At the DFT-HSE06 level, Cu2MnHfS4 (I-42m) (under biaxial strain of +1% in the (010) plane) shows a lattice constant a of 7.950 Å, a b of 7.797 Å, a lattice parameter c of 10.86 Å, a D_calc of 4.823 g/cc, a ⟨dNN⟩ of 2.374 Å and a shortest Hf–neighbor distance in the first coordination shell of 2.406 Å.
According to DFT-PBEsol, Mn4WIn3 (P4/mmm) (on the lattice of Ti4WIn3) has a total magnetic moment per atom of 1.4 μ_B/atom.
According to r2SCAN+SOC, LiLu2NbO6 (P21/c) (-1.6% biaxial strain in the (010) plane) has a conduction-band effective mass of 1.25 m₀.
At the PET-OMat-S (machine-learned potential) level, Mn2Ru3Zn (P-3m1) shows a c44 of 75.70 GPa, a Poisson's ratio (Hill) of 0.306, a longitudinal sound velocity vl (polycrystalline) of 5.598 km s⁻¹, a shear sound speed (polycrystalline) of 2.960 km s⁻¹ and an elastic Debye temperature θD of 415.3 K.